Within DFT-r2SCAN, a (100)-oriented surface of EuGa4 (I4/mmm, No. 139) (6.5-Å-thick slab) is found to have a surface energy of 0.8 J/m2. Within vdW-DF2, a (110)-oriented surface of BaPdSb2Zn (P4/nmm, No. 129) (4.8-Å-thick slab) is found to have a computed band gap of 0.0 eV. FeRu3P4 (C2) was studied in DFT-r2SCAN, where its density of states within about 0.4 eV of the Fermi level equals 0.423 states/eV per atom, its shear modulus (Hill average) equals 49.63 GPa, its Young's modulus (Hill average) equals 137.6 GPa, its highest zone-centre vibration of the computed cell equals 426.4 cm⁻¹, its Poisson's ratio (Hill average) equals 0.386 and its longitudinal speed of sound in a polycrystal equals 5.924 km/s. Within PET-OMat-S (machine-learned potential), RbMgSbBr6 (P312) is found to have a shear modulus (Hill average) of 4.70 GPa, a Young's modulus (Hill average) of 12.44 GPa, an elastic constant C11 of 24.77 GPa, an elastic constant C12 of 13.06 GPa, an elastic constant C13 of 7.75 GPa and an elastic constant C33 of 11.04 GPa.